Relaxed structures from a DFT study of one impact of a neutral 25 eV He atom on bare W(100); incident along the normal, on a line that passes 1.16 Å from W at the top and 1.63 Å from W at the top

They can include metastable forms, forms that only their symmetry keeps from distorting, and reference structures, such as a clean host or a free molecule. Many lattices were held, and may come from another functional. Learned potentials proposed many of the starting structures, and made any amorphous part.

A slab after an impact (1 He and 64 W atoms), relaxed in r2SCAN with the first 8 atoms held:
65
Lattice="0 8.9415 0 -8.9415 -4.4708 0 0 0 25.1" pbc="T T F"
W -4.471 -2.235 2
W -6.706 0 2
W -2.235 0 2
W -4.471 2.235 2
W 0 2.235 2
W -6.706 4.471 2
W -2.235 4.471 2
W 0 6.706 2
W -8.939 -4.468 3.386
W -6.704 -2.234 3.388
W -4.472 -0.004 3.387
W -6.708 2.236 3.389
W -2.234 2.231 3.385
W -4.471 4.47 3.392
W 0.001 4.471 3.385
W -2.235 6.709 3.387
W -8.937 -2.237 5.043
W -6.7 0 5.037
W -2.236 -0.007 5.041
W -8.94 2.232 5.039
W -4.472 2.234 5.035
W -6.704 4.468 5.038
W -2.239 4.471 5.031
W -4.473 6.704 5.038
W -6.702 -2.236 6.593
W -8.937 -0.003 6.561
W -4.469 0.002 6.583
W -6.711 2.236 6.588
W -2.233 2.229 6.559
W -4.481 4.468 6.587
W -2.24 6.707 6.574
W 0 8.939 6.579
W -2.244 4.463 8.136
W -8.937 -2.238 8.195
W -6.712 0.001 8.184
W -2.231 -0.007 8.176
W -4.467 2.245 8.191
W -6.698 4.468 8.192
W -4.466 6.701 8.201
W -0.007 6.695 8.195
W -8.891 -0.003 9.714
W -2.245 2.19 9.693
W -8.934 4.446 9.729
W -6.697 -2.239 9.777
W -4.48 0.004 9.758
W -6.7 2.248 9.763
W -4.46 4.481 9.806
W -2.249 6.668 9.777
He -1.874 4.041 10.645
W -6.714 0.028 11.321
W -2.217 0.014 11.29
W -6.782 4.476 11.34
W -8.937 -2.234 11.431
W -4.457 -2.225 11.397
W -4.392 2.292 11.397
W -0.068 6.633 11.41
W -2.437 4.627 12.2
W -8.846 -0.052 12.839
W -8.93 4.285 12.806
W -6.496 -2.034 12.88
W -4.676 0.087 12.88
W -2.161 1.983 12.852
W -6.498 2.18 12.879
W -2.336 7.072 12.95
W -4.888 4.502 12.972
